Simulation summary

With r2SCAN ΔSCF on r2SCAN+rVV10 geometries, we obtain for a Cl atom (in C2H5Cl3W; bonded to W; accepting an H bond from O; one of 3 alike) of the adsorbed product of the step O-WCl4* + BEt3 → O-WEtCl3* + BEt2Cl (earlier: WCl5 binds at O-H and loses Cl as HCl) on (101) face of alpha-cristobalite SiO₂ carrying 4.9 hydroxyls per square nanometre as single silanols (adsorbed at a surface density of 0.61 × 10¹⁴ per cm²) (remark: not checked against measurements; the product may have lower forms) a Cl 2p3/2 BE shift (reference: Cl attached to H in HCl vapor) of -2.61 eV, a Cl 2p3/2 CLS in the initial-state approximation, relative to Cl bonded to H in isolated HCl molecules of -0.21 eV and a core-hole screening part of the Cl 2p3/2 CLS relative to Cl bonded to H in an isolated HCl molecule of -2.40 eV. Calculations on a surface N atom (bonded to 3 H and Ga; donating 2 H bonds to N, donating an H bond to O; 0.1 Å below the adsorbate-free surface's top heavy atom) beside reacted HCOOH (split into CHO2 (with no bond to the surface) and H (on N)) on (0001) face of GaN with three quarters of its outermost gallium atoms bound to NH₂ and the remainder to NH₃ (adsorbed at a surface density of 0.95 × 10¹⁴ per cm²) with r2SCAN on r2SCAN+rVV10 geometries (remark: the slab has an unscreened polarization field; other products may be lower) yield a Q_Bader of N (ground state) of -1.41 e and a Bader charge of N with the core hole (hole charge included) of -1.36 e. With GGA-PBEsol, we obtain for the band of the antisymmetric Si-Cl stretch of Cl bonded to Si (2 modes per cell) at the reacting site after the step O-H* + O-Si(SiCl3)Cl2* → (O)2Si(SiCl3)Cl* + HCl (earlier: Si2Cl6 binds at O-H and loses Cl as HCl; SiCl3 = trichlorosilyl) on amorphous InGaZnO4 with 6.9 OH per nm² (1.2 nm² cell) (remark: not checked against measurements; one small patch, and a learned potential made the glass; another conformer than in r2SCAN+rVV10; a dipole slope is far from the other methods'; the product may have lower forms; rough, from few k-points) an in-plane infrared intensity Ix + Iy per cell of 170 km/mol. Calculations on wurtzite AlN alloyed with Ga and Y at 4.17% and 4.17% of the cation sites, respectively (zero external stress, single Al₄₄Ga₂Y₂N₄₈ SQS cell, concerted ferroelectric switching via layered hexagonal geometry) with HSE06 on r2SCAN+rVV10 geometries yield a theoretical Eg (at the transition state) of 4.22 eV. With rev-vdW-DF2, we obtain for a bilayer of PtSSe (S-Pt-Se from the bottom) on GaS in AbbA CbA stacking (sites lettered from the bottom, anions in capitals, strained to a common lattice) (remark: not checked against measurements) a ΔV (top vacuum − bottom vacuum) of 463.7 mV, an ω_shear (rigid layers) of 20.7 cm⁻¹ and an ω_LBM (rigid layers) of 27.1 cm⁻¹. With ωB97M-V/SMD//B3LYP-D4, we obtain for the intermediate in aqueous HF cleavage of the Si-N bond of Si(OH)₃-NH₂, a Si3N4 cluster model (no further explicit waters, etchant at 1 mol/L, associative path; at this point: adduct) a WBI(Si–N_leaving) of 0.42, a net atomic charge of the silicon centre from intrinsic atomic orbitals of 1.92 e, a net atomic charge of the leaving N from IAO population analysis of -0.77 e and a WBI(Si–F, new bond) of 0.51. Calculations on V_O near the a-HfO₂/a-In₂O₃ interface (3.7 Å into the amorphous In₂O₃ from interface 1, site bonded to 3 In, EF at the VBM of amorphous In₂O₃, vs. O₂ molecules) with HSE (remark: one site in one model; a lower structure may be missing; not checked against measurements) yield a defect formation energy E_f for q = +2 of -1.17 eV. Calculations on a nearest-neighbor F_O–Al_Sc pair in C-type scandium sesquioxide (charge -1, on the Sc site with 6 O at 2.12 Å, atom: Al with 5 O at 1.87 to 1.97 Å and 1 F at 1.94 Å, part of the defect) with PBEsol ΔSCF on r2SCAN geometries (remark: such values missed their lab check, which had only other elements) yield a ΔEB(Al 2p) relative to Al_Sc (q = 0) of -0.12 eV. With HSE06 ΔSCF on r2SCAN+rVV10 geometries, we obtain for a C atom (in C2H6Ga; bonded to 3 H and Ga; one of 2 alike) of reacted GaMe3 (split into C2H6ClGa (with Cl from the slab, on Cl) and CH3 (on Ge)) on Si0.5Ge0.5(100)-(2×1), with one Cl on each dimer atom (coverage 0.82 per nm²) (remark: its lab check passed, but had no case like this; one random arrangement of the alloy; other products may be lower) a C 1s BE (vs. E_vac of the adsorbate-free surface, one-point calibration to experiment) of 289.12 eV. Calculations on the reaction Hf(MeCp)(CH3)* → Hf(MeCp)* + CH3* on Si-terminated HfSi(210) (axes b < c < a) with r2SCAN+rVV10//rev-vdW-DF2 (remark: this method puts whole depositions too far uphill) yield a ΔE_rxn (species adsorbed separately) of 1.12 eV. Calculations on the etch step *InF4 + HCl(g) → *InF4-Cl + H (on 1 F) (HCl splitting its H-Cl bond) on fluorinated bixbyite In₂O₃(111), with 10.1 F per nm² (simulation cell of 1.78 nm²) with RPBE//r2SCAN+rVV10 (remark: not checked against measurements; the surface has many forms, and lower ones may exist) yield a reactant adsorption energy (negative if bound) of -0.01 eV. Calculations on bond scission in adsorbed SiFI₂ yielding SiFI* + I* on the Ni/Si termination of NiSi(010) (Miller indices for b < a < c) with rev-vdW-DF2 (remark: this method missed its lab check) yield a reaction barrier measured from the adsorbed reactant of 0.09 eV.